First-principles data

α-cristobalite SiO2(101) with 4.9 single silanols per nm², etch step (*O)3Si(CH3) + CF3(g) → (*O)3Si(CH2•) + CHF3(g) (CF3• taking H), 1.63 nm² cell / transition-state theory on r²SCAN+rVV10 (remark: this method missed its lab check on barriers; a barrierless path may exist; semilocal DFT tends to lower or remove radicals' barriers) / log10 of the rate of crossing the barrier in s⁻¹ (from the gas at 1 Torr, per free site, 25 °C) -1.3 / log10 of the rate of crossing the barrier in s⁻¹ (from the gas at 1 Torr, per free site, 250 °C) 0.1 / log10 of the rate of crossing the barrier in s⁻¹ (from the gas at 1 Torr, per free site, 600 °C) 1.0 / log10 of the rate constant of crossing the barrier in s⁻¹ (from the adsorbed state, 25 °C) 4.8 / log10 of the rate constant of crossing the barrier in s⁻¹ (from the adsorbed state, 250 °C) 7.7 / log10 of the rate constant of crossing the barrier in s⁻¹ (from the adsorbed state, 600 °C) 9.3
clean Ge(001)-2×1, reaction GeH3SiH3(g) → GeH2SiH3* + H* (dissociative adsorption) at neighbouring atoms of two dimers in one row (bare Ge and bare Ge), 2.56 nm² cell / transition-state theory on HSE06-D3(BJ)//r²SCAN+rVV10 (remark: r2SCAN+rVV10 missed its lab check on barriers) / log10 of the rate of crossing the barrier in s⁻¹ (from the gas at 1 Torr, per free site, 300 °C) 1.7 / log10 of the rate of crossing the barrier in s⁻¹ (from the gas at 1 Torr, per free site, 400 °C) 1.6 / log10 of the rate of crossing the barrier in s⁻¹ (from the gas at 1 Torr, per free site, 500 °C) 1.5 / log10 of the rate constant of crossing the barrier in s⁻¹ (from the adsorbed state, 300 °C) 6.5 / log10 of the rate constant of crossing the barrier in s⁻¹ (from the adsorbed state, 400 °C) 7.3 / log10 of the rate constant of crossing the barrier in s⁻¹ (from the adsorbed state, 500 °C) 7.9
Si(110) with a single hydrogen atom chemisorbed on each first-layer silicon atom, etch step (*Si)(*SiH)2Si(NH2) + HCl(g) → (*Si)(*SiH)SiCl(NH2) + *SiH2 (HCl breaking the Si-Si chain bond), 1.25 nm² surface cell / transition-state theory on HSE06-D3(BJ)//r²SCAN+rVV10 with a CCSD(T) cluster correction (remark: r2SCAN+rVV10 missed its lab check on barriers) / log10 of the rate of crossing the barrier in s⁻¹ (from the gas at 1 Torr, per free site, 25 °C) -22.9 / log10 of the rate of crossing the barrier in s⁻¹ (from the gas at 1 Torr, per free site, 250 °C) -11.9 / log10 of the rate of crossing the barrier in s⁻¹ (from the gas at 1 Torr, per free site, 600 °C) -5.9 / log10 of the rate constant of crossing the barrier in s⁻¹ (from the adsorbed state, 25 °C) -17.3 / log10 of the rate constant of crossing the barrier in s⁻¹ (from the adsorbed state, 250 °C) -4.3 / log10 of the rate constant of crossing the barrier in s⁻¹ (from the adsorbed state, 600 °C) 2.6
amorphous Si3N4 with 4.3 NH2 and 4.3 NH per nm², etch step (*N)Si(OH)3 + H2O(g) → *NH + Si(OH)4(g) (H2O breaking the last Si-N back bond; once the site has reacted with 2 H2O), at the Si that starts bonded to O at 1.63, O at 1.64, O at 1.64 and N at 1.71 Å, whose 1.71 Å bond breaks, 1.16 nm² cell / transition-state theory on rev-vdW-DF2//r²SCAN+rVV10 (remark: r2SCAN+rVV10 missed its lab check on barriers; its edge-sharing tetrahedra may be unusually reactive; one patch of a glass that a learned potential made; one site of one small amorphous model; the surface is metastable, as it has a lower form) / log10 of the rate of crossing the barrier in s⁻¹ (from the gas at 1 Torr, per free site, 25 °C) -13.8 / log10 of the rate of crossing the barrier in s⁻¹ (from the gas at 1 Torr, per free site, 250 °C) -7.0 / log10 of the rate of crossing the barrier in s⁻¹ (from the gas at 1 Torr, per free site, 600 °C) -3.3 / log10 of the rate constant of crossing the barrier in s⁻¹ (from the adsorbed state, 25 °C) -12.0 / log10 of the rate constant of crossing the barrier in s⁻¹ (from the adsorbed state, 250 °C) -1.5 / log10 of the rate constant of crossing the barrier in s⁻¹ (from the adsorbed state, 600 °C) 4.2